Computed values

At the rev-vdW-DF2//r²SCAN+rVV10 level, AsH3 adsorbed on Cl/Si(100)-(2×1) at one Cl per dimer atom (1.18 nm² periodic slab model) (remark: not checked against measurements) shows an adsorption energy for molecular (undissociated) adsorption, negative if favourable of -0.14 eV. At the r²SCAN+rVV10 level, H2 adsorbed on a full inhibitor layer of pivalic acid (bound by tBuCOOH + OH* → C5H9O2* + H2O; 2.8 per nm²) on amorphous SiO2 with 4.1 OH per nm² (1.45 nm² cell) (remark: this method missed its lab check on layers' densities and losses; one patch of a glass that a learned potential made; the slab has a lower form) shows an adsorption energy for molecular (undissociated) adsorption, negative if favourable of -0.11 eV. At the rev-vdW-DF2//r²SCAN+rVV10 level, butylsilane adsorbed on a-Si3N4 surface bearing 4.3 NH2 groups and 4.3 NH groups per nm² (1.16 nm² periodic slab model) (remark: not checked against measurements; one patch of a glass that a learned potential made; the slab has a lower form) shows an adsorption energy for molecular (undissociated) adsorption, negative if favourable of -0.60 eV. At the rev-vdW-DF2//r²SCAN+rVV10 level, tetrakis(tert-butoxo)hafnium adsorbed on a full inhibitor layer of ethanol (bound by EtOH → C2H5O* + ½ H2; 6.7 per nm²) on clean W(110) (1.48 nm² periodic slab model) (remark: not checked against measurements) shows an adsorption energy for molecular (undissociated) adsorption, negative if favourable of -0.69 eV. At the HSE06-D3(BJ)//r²SCAN+rVV10 level, MoO2Cl2 adsorbed on a full inhibitor layer of bis(dimethylamino)dimethylsilane (bound by SiMe2(NMe2)2 + H* → SiC4H12N* + C2H7N; 1.8 per nm²), less one molecule per cell, on non-crystalline Al2O3 with 7.2 surface OH groups per square nanometer (1.11 nm² periodic slab model) (remark: not checked against measurements; includes a rearrangement of the surface; one patch of a glass that a learned potential made; the slab has a lower form) shows an adsorption energy for molecular (undissociated) adsorption, negative if favourable of -1.54 eV. At the HSE06-D3(BJ)//r²SCAN+rVV10 level, H2O adsorbed on a full inhibitor layer of pivalic acid (bound by tBuCOOH + OH* → C5H9O2* + H2O; 3.3 per nm²) on non-crystalline HfO2 with 6.7 surface OH groups per square nanometer (1.19 nm² periodic slab model) (remark: r2SCAN+rVV10 missed its lab check on layers' densities and losses; one patch of a glass that a learned potential made) shows an adsorption energy for molecular (undissociated) adsorption, negative if favourable of -0.70 eV. According to r²SCAN+rVV10, (cyclopentadienyl)tris(dimethylamido)hafnium adsorbed on a full inhibitor layer of acetic acid (bound by AcOH → C2H3O2* + ½ H2; 6.7 per nm²), less one molecule per cell, on clean Cu(111) (1.48 nm² periodic slab model) (remark: not checked against measurements) has an adsorption energy for molecular (undissociated) adsorption, negative if favourable of -0.75 eV. According to optB88-vdW//r²SCAN+rVV10, H2 adsorbed on a full inhibitor layer of 3-hexyne (bound by hexyne + H* → C6H11*; 2.8 per nm²) on Cu2O(100) with 5.6 bridging OH/nm² (model of native copper oxide) (1.43 nm² periodic slab model) (remark: r2SCAN+rVV10 missed its lab check on layers' densities and losses) has an adsorption energy for molecular (undissociated) adsorption, negative if favourable of -0.07 eV. According to rev-vdW-DF2//r²SCAN+rVV10, butanethiol adsorbed on clean TiN(100) (1.16 nm² periodic slab model) (remark: not checked against measurements) has an adsorption energy for molecular (undissociated) adsorption, negative if favourable of -0.93 eV. According to r²SCAN+rVV10, tetrakis(dimethylamido)hafnium adsorbed on a full inhibitor layer of aniline (bound by aniline → aniline*; 1.8 per nm²), less one molecule per cell, on clean Pt(111) (1.67 nm² periodic slab model) (remark: not checked against measurements) has an adsorption energy for molecular (undissociated) adsorption, negative if favourable of -2.73 eV. At the r²SCAN+rVV10 level, tetrakis(dimethylamido)hafnium adsorbed on a full inhibitor layer of butylphosphonic acid (bound by BuPO3H2 + OH* → PC4H10O3* + H2O; 4.5 per nm²) on hydroxylated m-ZrO2(-111), bridging OH coverage 4.5 nm⁻² (1.33 nm² periodic slab model) (remark: not checked against measurements; the reference layer relaxed to a lower form) shows an adsorption energy for molecular (undissociated) adsorption, negative if favourable of -0.77 eV. At the optB88-vdW//r²SCAN+rVV10 level, HfCl4 adsorbed on a full inhibitor layer of (dimethylamino)trimethylsilane (bound by SiMe3(NMe2) → SiC3H9* + C2H6N*; 1.3 per nm²) on clean C54-TiSi2(001) surface (1.57 nm² periodic slab model) (remark: not checked against measurements; it binds more strongly between the inhibitors; the slab has a lower form) shows an adsorption energy for molecular (undissociated) adsorption, negative if favourable of -0.68 eV. At the r²SCAN+rVV10 level, tetrakis(dimethylamido)molybdenum adsorbed on a full inhibitor layer of acetic acid (bound by AcOH → C2H3O* + O* + ½ H2; 3.9 per nm²) on bare Mo(110) (1.54 nm² cell) (remark: not checked against measurements; the adsorbed precursor is ionized, so this holds only at about one per cell) shows an adsorption energy for molecular (undissociated) adsorption, negative if favourable of -1.21 eV. At the optB88-vdW//r²SCAN+rVV10 level, MoCl5 adsorbed on a full inhibitor layer of 3-hexyne (bound by hexyne → C6H9* + ½ H2; 3.4 per nm²) on clean Co(0001) (1.47 nm² periodic slab model) (remark: not checked against measurements; the adsorbed precursor is ionized, so this holds only at about one per cell) shows an adsorption energy for molecular (undissociated) adsorption, negative if favourable of -1.62 eV. At the r²SCAN+rVV10 level, TiCl4 adsorbed on a full inhibitor layer of acetic acid (bound by AcOH + OH* → C2H3O2* + H2O; 4.1 per nm²), less one molecule per cell, on amorphous TiO2 with 4.1 OH per nm² (1.46 nm² cell) (remark: not checked against measurements; one patch of a glass that a learned potential made) shows an adsorption energy for molecular (undissociated) adsorption, negative if favourable of -0.82 eV. At the HSE06-D3(BJ)//r²SCAN+rVV10 level, MoO2Cl2 adsorbed on a full inhibitor layer of trimethoxy(propyl)silane (bound by Si(nPr)(OMe)3 + H* → SiC5H13O2* + CH4O; 1.6 per nm²) on non-crystalline Ta2O5 with 4.7 surface OH groups per square nanometer (1.27 nm² periodic slab model) (remark: not checked against measurements; one patch of a glass that a learned potential made; the slab has a lower form) shows an adsorption energy for molecular (undissociated) adsorption, negative if favourable of -1.09 eV. At the optB88-vdW//r²SCAN+rVV10 level, butanethiol adsorbed on H/Ge(100)-(2×1) at one H per dimer atom (1.28 nm² periodic slab model) (remark: not checked against measurements) shows an adsorption energy for molecular (undissociated) adsorption, negative if favourable of -0.50 eV. According to r²SCAN+rVV10, (1,3-cyclohexadiene)(p-cymene)ruthenium adsorbed on a full inhibitor layer of aniline (bound by aniline → C6H6N* + ½ H2; 1.9 per nm²), less one molecule per cell, on clean Ru(0001) (1.57 nm² periodic slab model) (remark: not checked against measurements; crowded by its periodic images) has an adsorption energy for molecular (undissociated) adsorption, negative if favourable of -2.71 eV.